DFT results

rev-vdW-DF2 predicts that a layer of atomic H on the Cu(100) surface (10.2 H atoms/nm²) (remark: this method missed its lab check on pure metals; metastable, as a structure with another adatom moved lies lower) has a mean adsorption energy per H atom (H taken from gaseous ½ H2, negative if exothermic) of -0.07 eV.